Computed values

| Compound | Space group | Functional | Remark | Result | measured |
|---|---|---|---|---|---|
| Y₃₅ScMo₆O₇₂ | P1, #1 | HSE06 | - | calculated band gap with spin-orbit coupling 3.63 eV | - |
| BaAgO₂ | P4/mmm, #123 | r2SCAN | - | magnetic moment 0.0 μB/atom | - |
| HfGeSe₃(1 0 0) surface | Pnma, #62 | r²SCAN+rVV10 | - | surface energy 0.2 J/m2 | - |
| Hf₃Co₂In₃ | P6̄2m, #189 | r2SCAN | - | volume 19 Å³/atom | - |
| Hf₄C₃(0001) surface | R3̄m, #166 | the study of adsorption in HSE06+D4 (starting from r²SCAN's structures) | - | adsorption energy of CO by HSE06+D4 -3.36 eV | - |
| CuAu-ordered InGaSb₂(1 1 2) surface | - | r2SCAN | on (112), C nearest to Sb, O to Ga and Sb, at a higher saddle than the lowest, with the bond at 1.60 Å | transition-state energy for splitting CO2 in r2SCAN 1.89 eV | - |
| SrAlSiN₃ | Cc, #9 | r2SCAN | - | density 4.19 g/cm³; energy above competing phases 5 meV/atom; cohesive energy 5.53 eV/atom | SrAlSiN3 (orthorhombic, Cmc21): density 4.145 g/cm³ (calculated from X-ray cell) |
| Gd₅Y₃O₁₂(1 1 1) surface | I2₁2₁2₁, #24 | r2SCAN | with the H2O split | adsorption energy of H2O on a metal or metalloid ion -2.30 eV | - |